PBE predicts that the HfSiC2 (11-20) surface (P3m1, no. 156) (8.3 Å slab) has a computed band gap E_g of 0.73 eV.
r²SCAN predicts that the silver arsenide (0001) surface (P63/mmc, no. 194) (4.8 Å slab) has a density of states N(E) averaged over approximately E_F ± 0.2 eV of 0.298 states/eV per atom.
LDA gives Pb substituting for Sb in a sheet of BiSbTe3 (under +3% of biaxial strain in its plane, 14.3% Pb) a work function φ of 5.42 eV.
HSE06 gives a sheet of CdCoBr4 (cadmium cobalt bromide) a total magnetic moment per atom of 0.50 Bohr magnetons per atom.
r²SCAN gives Cl substituting for Br in Cu2SeBr (R3m) (25% Cl) a density of states N(E) averaged over approximately E_F ± 0.4 eV of 0.536 states/eV per atom.
LDA gives ordered GeS0.25Te0.25Se0.5 (Pm, no. 6) (remark: doubtful: it includes the strain energy of another functional's geometry) a ΔH_f of -0.14 eV per atom.
PBE gives a (11-20)-oriented surface of InScO3 (indium scandium oxide) (R3c, no. 161) (10.8 Å slab) a computed band gap E_g of 2.13 eV.
PBEsol gives a (100)-oriented surface of PdPb2Sn2 intermetallic (P2/c, no. 13) (12.0 Å slab) (remark: doubtful) a density of states N(E) averaged over approximately E_F ± 0.2 eV of 0.464 states/eV per atom.
LAK gives a neutral Zr-on-Ti antisite (site 1 of 2) in HfZrTi2O8 (Pm) (24-atom cell) a computed largest energy gap near the Fermi level of 4.121 eV and a computed HOMO-LUMO gap of 4.121 eV.
SevenNet-0 (machine-learned potential) gives Sn3Pb3S3Te2Se (Cm, no. 8) a ΔH_f of -0.44 eV per atom.
PBE predicts that the manganese disulfide (001) surface (Pa-3, no. 205) (11.0 Å slab) has a density of states N(E) averaged over approximately E_F ± 0.2 eV of 0.529 states/eV per atom, a spin polarization P close to the Fermi level of -93.77 % and a maximum atom-resolved spin moment of 2.845 μ_B.
EAM (force field) predicts that AlAg (P4/mmm) has a Hill-averaged shear modulus G_H of 30.01 GPa, an E_Hill of 82.19 GPa, a mixing enthalpy (reference states: Ag and Al, both in space group Fm-3m) of -38.34 meV per atom, a ν (Hill average) of 0.369, a polycrystalline longitudinal sound velocity of 4.653 km/s and a transverse acoustic velocity v_T in polycrystalline form of 2.118 km/s.